Computed values

r²SCAN+U run on monoclinic Ba2FeTeO6 (C2/m, no. 12) finished: formation energy per atom = -2.26 eV atom⁻¹
r²SCAN+rVV10 run on monoclinic KTl2BrF2 (P2_1/m, no. 11) finished: mean atomic volume = 25.2 A^3/atom
r²SCAN shifted to the HSE06 gap run on orthorhombic intermetallic Sr2Sn (Pnma, no. 62) finished: refractive index in the long-wavelength limit = 3.70, high-frequency dielectric constant = 13.7, refractive index n (λ = 589 nm) = 4.05, zero-frequency electronic birefringence Δn(0) = 0.060, birefringence value (Δn) at λ = 589 nm = 0.834, direct absorption edge (α = 1 μm⁻¹) = 0.82 eV
r2SCAN run on Nb4AuGeC2 (P-6m2) finished: avg. Bader charge (Nb) = 1.44 e, avg. Bader charge (Au) = -1.09 e, avg. Bader charge (Ge) = -0.89 e, avg. Bader charge (C) = -1.89 e
r²SCAN shifted to the HSE06 gap run on Li8Sb2Po (Immm) finished: calculated E_onset − E_g = 0.55 eV, direct absorption edge (α = 10 μm⁻¹) = 2.81 eV, linear absorption coefficient (direct transitions, 589 nm) = 2.9 per μm, limiting efficiency of a 0.5-micrometre-thick solar cell based on the direct absorption spectrum = 16.6 %
r²SCAN+U+rVV10 shifted to the HSE06 gap run on orthorhombic VI2Br (Amm2, no. 38) finished: calculated E_onset − E_g = 0.08 eV, direct absorption edge (α = 10 μm⁻¹) = 2.05 eV, linear absorption coefficient (direct transitions, 589 nm) = 15 per μm, limiting efficiency of a 0.5-micrometre-thick solar cell based on the direct absorption spectrum = 24.5 %
r2SCAN run on orthorhombic intermetallic PdCu4Au3 (Pmma, no. 51) finished: electronic density of states N(E_F) with SO coupling = 0.27 per eV per atom
r2SCAN run on orthorhombic intermetallic Y2Ni2Ag (Cmmm, no. 65) finished: bulk modulus B = 83 GPa
r2SCAN run on tetragonal intermetallic Sc2PdAu (P4/mmm, no. 123) finished: C_abs/V of a small sphere in water (400–700 nm) = 30 μm²/μm³, C_abs/V of a small sphere in water (700–1350 nm) = 7.3 μm²/μm³
r²SCAN shifted to the HSE06 gap run on Li2Ca4Si4O13 (P-1) finished: direct absorption edge (α = 1 μm⁻¹) = 6.98 eV, calculated E_onset − E_g = 0.69 eV, direct absorption edge (α = 10 μm⁻¹) = 7.93 eV, linear absorption coefficient (direct transitions, 589 nm) = 0.00 per μm, limiting efficiency of a 0.5-micrometre-thick solar cell based on the direct absorption spectrum = 0.0 %
r²SCAN+rVV10 run on monoclinic lead titanium oxide PbTiO3 (P2_1/m, no. 11) finished: minimum Ti–O interatomic distance = 1.84 Å, minimum Pb–O interatomic distance = 2.25 Å
r2SCAN run on rhombohedral potassium barium vanadium oxide K4BaV6O18 (R3c, no. 161) finished: electric field gradient V_zz at Ba = 9.09 ×10²¹ V/m², EFG asymmetry (Ba) = 0.00, size of the Ba NMR quadrupolar coupling C_Q = 51.9 MHz, highest NQR transition frequency for Ba = 25.9 MHz